DFT results

## aluminium nitride(101̄0) surface
r²SCAN results
ionization potential: 5.79 eV
expt.: AlN (P63mc): ionisation energy = 9.5 eV (air-exposed epitaxial film, unchanged after sputter and anneal, synchrotron ARUPS)

## Cd2AsP (P21/c), temperature: 300
Boltzmann equation in r2SCAN+rVV10 results
mean lattice thermal conductivity at 300 K by the Boltzmann equation in r2SCAN: 1.31 W/(m K)
lattice thermal conductivity in its worst direction at 300 K by the Boltzmann equation in r2SCAN: 1.09 W/(m K)
ratio of the best direction's lattice thermal conductivity to the worst's at 300 K by the Boltzmann equation in r2SCAN: 1.43
mean width of the phonons, as a share of their frequency, at 300 K by the Boltzmann equation in r2SCAN: 2.56 %
share of the lattice thermal conductivity that is tunnelling between modes at 300 K by the Boltzmann equation in r2SCAN: 9.78 %

## cubic SmLu₃O₆ (Ia3̄)
r²SCAN results
bulk modulus: 159 GPa

## cubic PtSiS (P2₁3), carriers: both
a model fitted to full electron-phonon transport (PBEsol, on bands fitted to HSE06's, with spin-orbit coupling) results
best power factor with holes, as a mean over directions, by a model fitted to full matrix elements: 74 μW/(cm K²)

## cubic platinum disulphide(111) surface (Fd3̄m)
r²SCAN results
surface energy: 0.82 J/m²

## cubic Y₃Au₃Sb₄ (I4̄3d)
r2SCAN+rVV10 results
net magnetic moment: 0.00 μB per atom

## β1-NiZn(100) surface (P4/mmm), spin polarization neglected
r²SCAN results
work function: 3.98 eV

## BaFe2O4 (P21), temperature: 300
HSE results
remark: without scattering by spins
lattice thermal conductivity in its best direction at 300 K by the Boltzmann equation in HSE06: 1.31 W/(m K)
mean lattice thermal conductivity with one isotope of each element at 300 K by the Boltzmann equation in HSE06: 1.25 W/(m K)
lattice thermal conductivity along a at 300 K by the Boltzmann equation in HSE06: 1.26 W/(m K)
lattice thermal conductivity along b at 300 K by the Boltzmann equation in HSE06: 1.20 W/(m K)
lattice thermal conductivity along c at 300 K by the Boltzmann equation in HSE06: 1.27 W/(m K)